Simulation summary

bare Pt(111) slab, reaction [C5H14NSi]* + Hf(NMe2)4 → NMe2* + [C5H14NSi]Hf(NMe2)3* (Hf(NMe2)4 = tetrakis(dimethylamido)hafnium) at a full inhibitor layer of (dimethylamino)trimethylsilane (bound by SiMe3(NMe2) → SiC5H14N* + ½ H2; 1.8 per nm²), A = 1.67 nm² per cell by r2SCAN+rVV10 => transition-state Bader charge of the reacting Pt atom 0.04 e, transition-state Bader charge of the reacting Hf atom 2.42 e